{"compound": "gas-phase oxidative addition Pt(CH3)2(cod) + CH3CH2I → Pt(C2H5)(CH3)2(cod)I", "system": "cod: 1,5-cyclooctadiene", "method": "ωB97X-D3(BJ)", "Hirshfeld charge on the Pt in the first reactant [e]": 0.36, "C-I distance (reacting bond in the second reactant) [Å]": 2.13, "C-I Mayer bond order (reacting bond in the second reactant)": 1.03, "Hirshfeld charge on the C at the reaction site in the second reactant [e]": -0.08}